DFT results

calcium nickel phosphide Ca₂NiP (space group Amm2, orthorhombic) | SevenNet-0 (machine-learned potential) | B_0 53 GPa
yttrium cadmium bismuth oxide YCd₂BiO₆ (space group R3, rhombohedral) | SevenNet-0 (machine-learned potential) | B_0 124 GPa
Ba₂InPO₆ (space group Fm3̄m, cubic) | SevenNet-0 (machine-learned potential) | B_0 135 GPa
HfV2O4 (space group Imma) | PBEsol | B_0 232 GPa
Hf₂CS (space group R3m, rhombohedral) | PBEsol | B_0 190 GPa
cobalt zinc gallium silicide Co₆ZnGaSi₄ (space group P6/mmm, hexagonal) | PBEsol | B_0 188 GPa
lanthanum iridium telluride La₂IrTe (space group R3̄m, rhombohedral) | HSE03 | B_0 67 GPa
HgZn₃S₂Te₂ (space group P3m1, trigonal) | MACE-MPA-0 (machine-learned potential) | B_0 41 GPa
Fr₂Ga₂As₂O (space group C2/m, monoclinic) | PET-MAD-S 1.6 (machine-learned potential) | B_0 27 GPa
Cd2P2O7 (space group C2/m) | PBEsol | B_0 116 GPa
Zn₂Sn₂P₃Sb (space group C2, monoclinic) | SevenNet-0 (machine-learned potential) | B_0 56 GPa
Mg3Pt2In (space group P4/mmm) | MACE-MPA-0 (machine-learned potential) | B_0 68 GPa